Calculated properties

Within DFT-r2SCAN, the (11-20) surface of CaAu2Al (R-3m) (8.9 Å film) is found to have a mean distance to the nearest neighbour of 2.721 Å, a distance between the film's outermost nuclei of 6.690 Å and a shortest distance between two atoms of 2.582 Å. Within DFT-r2SCAN, a Ni2MnW(1 0 0) slab (I4/mmm) (7.1 Å film) (remark: doubtful: it includes the strain energy of another functional's geometry) is found to have a surface energy of 2.5 J/m2. Within DFT-r2SCAN, ordered Ge0.5Si0.5O2 (Pc) is found to have a mean electron effective mass of 0.59 m_e. Within DFT-PBEsol, NbFeSr2O6 (P21/c) (remark: not the ground state) is found to have a largest spin moment on one atom of 3.899 μB. Within DFT-HSE06, an antimony-for-silicon substitution in a sheet of SiTe2 (1 in 8) (remark: doubtful: it includes the strain energy of another functional's geometry) is found to have a substitution energy of 1.2 eV. Neutral antisite aluminum on the arsenic sublattice in AlB4N4As (I-4m2) (50-atom cell, from the pure elements) was studied in DFT-PBEsol, where its formation energy equals 0.3 eV. Within MACE-MPA-0 (machine-learned potential), a neutral vacancy on the nitrogen sublattice (site 1 of 4) in ordered Ga0.75Al0.25N (Fmm2) (32-atom cell, from the pure elements) is found to have a formation energy of 3.8 eV. CuZrHfSi4 (Cmcm) was studied in DFT-PBEsol (remark: without LO-TO splitting), where its highest zone-center phonon frequency equals 432 cm-1. A neutral vacancy on the copper sublattice (11-fold site) in Cu5AgP (P4/mmm) (28-atom cell, from the pure elements) was studied in DFT-PBEsol, where its formation energy equals 0.7 eV. Within MACE-MPA-0 (machine-learned potential), a neutral vacancy on the chlorine sublattice (site 1 of 3) in HMnCl3 (P-1) (30-atom cell, from the pure elements) (remark: not the ground state; doubtful: it includes the strain energy of another functional's geometry) is found to have a formation energy of 2.0 eV. Within DFT-r2SCAN, neutral interstitial magnesium in Ag4Mg7Ca3 (C2/m) (42-atom cell, from the pure elements) is found to have a formation energy of 0.7 eV. Within PET-MAD-S 1.6 (machine-learned potential), a GaZn2Hf2(1 1 0) slab (Cmmm) (8.0 Å film) is found to have a surface energy of 2.0 J/m2.